Computed values

At the SG4 level, CaGeO₇SiZr (P1, no. 1) ((001) plane strained biaxially by -1.6%) shows a strain-induced change in total energy of 4.730 meV/atom and a mean in-plane normal stress in the tension-positive convention of -3.415 GPa.